At the HSE06 level, the Ta_Hf–H_i complex in orthorhombic hafnium dioxide (Pca21) (charge -3, spin 1/2, about C1 symmetry, nucleus: Hf with 7 O at 2.04 to 2.27 Å, 3.47 Å from the atom with the most spin) (remark: hardly checked against measurements for such a metal; the electron may be partly the host's own; the isotropic part lacks core polarization) shows a hafnium-177 hyperfine interaction tensor eigenvalue closest to zero of 15.2 MHz, a principal component of A(¹⁷⁷Hf) with the second-largest magnitude of 15.4 MHz and a largest-magnitude principal value of the ¹⁷⁷Hf hyperfine tensor of 16.0 MHz.
At the HSE06 level, the B_Si–V_O complex in tetragonal hafnium orthosilicate (I41/amd) (charge 0, spin 1/2, about Cs symmetry, nucleus: Hf with 7 O at 2.10 to 2.26 Å, with the most spin) (remark: hardly checked against measurements for such a metal; the orbital term is left out, and may be large; the isotropic part lacks core polarization) shows a hafnium-177 hyperfine interaction tensor eigenvalue closest to zero of 153 MHz, a principal component of A(¹⁷⁷Hf) with the second-largest magnitude of 165 MHz and a largest-magnitude principal value of the ¹⁷⁷Hf hyperfine tensor of 201 MHz.